At the DFT-r2SCAN level, intermetallic SrLa₂Cu₆ [P6/mmm] shows a distance between nearest copper atoms of 2.44 Å, a minimum lanthanum–copper bond distance d_min of 3.17 Å and a minimum strontium–copper bond distance d_min of 3.18 Å. At the r²SCAN+U level, strontium iron chromium oxide (SrFeCr₂O₈) [C2/m] shows a minimum chromium–oxygen bond distance d_min of 1.62 Å, a minimum iron–oxygen bond distance d_min of 2.02 Å and a minimum strontium–oxygen bond distance d_min of 2.59 Å.